Calculated properties

ZnBeSiO4 (space group R3) by HSE -> atomic volume 10 Å^3/atom
CsTh₂Ni₆Si₆ (space group No. 139) by r²SCAN -> atomic volume 18 Å^3/atom
Fe2Zn (space group C2/m), (001) surface by r²SCAN -> workfunction 4.8 eV
BaTa₃₆Re₁₀P₄ (space group No. 123) by r²SCAN+rVV10 -> atomic volume 18 Å^3/atom
Y₂Ir (space group No. 58) by r²SCAN -> magnetic moment per atom 0.0 μB per atom
(110) Be₂Co₄Al₂O₁₁ surface (space group No. 15), no spin by GGA-PBEsol (remark: may be polar) -> surface energy σ 2.0 J m⁻²
Mg₆ScZr₅N₁₂ (space group No. 13) by r²SCAN -> shear modulus 129 GPa, Young's modulus 316 GPa
ReRh (space group No. 62) by r²SCAN -> rms Fermi velocity 4.05 10⁵ m/s, Drude plasma frequency for E ∥ a 4.56 eV, plasma frequency along the b axis 3.92 eV, plasma energy along the c direction 3.83 eV
(301) Zr₂Ir surface (space group No. 140) by r²SCAN -> surface energy σ 2.0 J m⁻²
(111) Pt₂CuAl surface (space group No. 123) by r²SCAN -> workfunction 5.1 eV
KSc₃As₂Te₂ (space group No. 166) by r²SCAN -> K_0 54 GPa
Hf4Ir2Pd2Sn2SbAs (space group R3m), (01-12) surface by r²SCAN (remark: may be polar) -> surface energy σ 1.9 J m⁻²
BaCa₇W₈O₃₂ (space group No. 81) by r²SCAN, Reuss's bound at 300 K -> B_R (300 K, r2SCAN) 73.6 GPa
(101) Tb₂ZnS₄ surface (space group No. 62) by r²SCAN (remark: 4f levels left out) -> E_vac − E_VBM 5.8 eV
TiAg₃ (space group No. 194) by OFR2 -> E_f 0.1 eV per atom
CaBi₂O₆ (space group No. 162), interstitial copper by r²SCAN (remark: may include the filling of a band) -> Cu binding energy (one added atom) -0.32 eV